Computed values

- copper (Cu) in #225, interstitial-substitutional B-Cl pair (Cl on the Cu site), 108-site cell, 1.95 Å separation, no common host neighbours, B with 5 Cu neighbours: PBEsol on rescaled r2SCAN geometries (remark: not checked against measurements; the lone B has another site of nearly the same energy) binding energy (positive if they attract) -0.069 eV